formula	symmetry	functional	lowest optical-branch frequency at the BZ center (negative for an imaginary mode) [cm^-1]
Ta₂Rh₃	Fdd2, No. 43	GGA-PBEsol	81.37
Ta₃MoGa₂C₂	P3m1, No. 156	PET-MAD-S 1.6 (machine-learned potential)	57.66